{"formula": "clean Cu(111) single-crystal surface", "case": "ordered monolayer of the phosphonic acid C12H11O3P (R-PO(OH)2 → RPO3H* + ½ H2, R = biphenyl-4-yl), surface density 4.55 molecules per nm², 2 in each cell", "xc": "optB88-vdW on rev-vdW-DF2 geometries", "remark": "not checked against measurements; noisy by about 0.05 eV", "work function of the uncoated surface [eV]": 5.09}
{"formula": "clean Mo(110) single-crystal surface", "case": "ordered monolayer of the carboxylic acid C12H24O2 (R-COOH → RCOO* + ½ H2, R = undecyl), surface density 3.58 molecules per nm², 1 in each cell", "xc": "rev-vdW-DF2", "remark": "not checked against measurements", "work function of the uncoated surface [eV]": 4.86}
{"formula": "clean W(110) single-crystal surface", "case": "ordered monolayer of the phosphonic acid C11H25O4P (R-PO(OH)2 → RPO3H* + ½ H2, R = 11-hydroxyundecyl), surface density 4.04 molecules per nm², 2 in each cell", "xc": "optB88-vdW on rev-vdW-DF2 geometries", "remark": "not checked against measurements; noisy by about 0.05 eV", "work function of the uncoated surface [eV]": 5.07}
{"formula": "clean Ag(111) single-crystal surface", "case": "ordered monolayer of the phosphonic acid C8H19O3P (R-PO(OH)2 → RPO3H* + ½ H2, R = octyl), surface density 4.63 molecules per nm², 1 in each cell", "xc": "optB88-vdW on rev-vdW-DF2 geometries", "remark": "not checked against measurements; noisy by about 0.05 eV", "work function of the uncoated surface [eV]": 4.80}
{"formula": "clean Co(0001) single-crystal surface", "case": "ordered monolayer of the carboxylic acid C5H10O2 (R-COOH → RCOO* + ½ H2, R = butyl), surface density 4.76 molecules per nm², 1 in each cell", "xc": "optB88-vdW on rev-vdW-DF2 geometries", "remark": "not checked against measurements; noisy by about 0.05 eV", "work function of the uncoated surface [eV]": 5.24}
{"formula": "clean Rh(111) single-crystal surface", "case": "ordered monolayer of the thiol C18H38S (R-SH → RS* + ½ H2, R = octadecyl), surface density 5.36 molecules per nm², 1 in each cell", "xc": "optB88-vdW on rev-vdW-DF2 geometries", "remark": "not checked against measurements; noisy by about 0.05 eV", "work function of the uncoated surface [eV]": 5.47}
{"formula": "clean Ru(0001) single-crystal surface", "case": "ordered monolayer of the phosphonic acid C4H11O3P (R-PO(OH)2 → RPO3H* + ½ H2, R = butyl), surface density 3.97 molecules per nm², 1 in each cell", "xc": "optB88-vdW on rev-vdW-DF2 geometries", "remark": "not checked against measurements; noisy by about 0.05 eV", "work function of the uncoated surface [eV]": 5.32}
{"formula": "clean Au(111) single-crystal surface", "case": "ordered monolayer of the phosphonic acid C4H11O3P (R-PO(OH)2 → RPO3H* + ½ H2, R = butyl), surface density 3.43 molecules per nm², 1 in each cell", "xc": "optB88-vdW on rev-vdW-DF2 geometries", "remark": "not checked against measurements; noisy by about 0.05 eV; without the herringbone reconstruction", "work function of the uncoated surface [eV]": 5.47}
{"formula": "clean Ir(111) single-crystal surface", "case": "ordered monolayer of the carboxylic acid C19H38O2 (R-COOH → RCOO* + ½ H2, R = octadecyl), surface density 4.49 molecules per nm², 2 in each cell", "xc": "optB88-vdW on rev-vdW-DF2 geometries", "remark": "not checked against measurements; noisy by about 0.05 eV", "work function of the uncoated surface [eV]": 5.77}
{"formula": "clean Ta(110) single-crystal surface", "case": "ordered monolayer of the carboxylic acid C9H18O2 (R-COOH → RCOO* + ½ H2, R = octyl), surface density 5.21 molecules per nm², 2 in each cell", "xc": "r2SCAN+rVV10 on rev-vdW-DF2 geometries", "remark": "not checked against measurements", "work function of the uncoated surface [eV]": 5.02}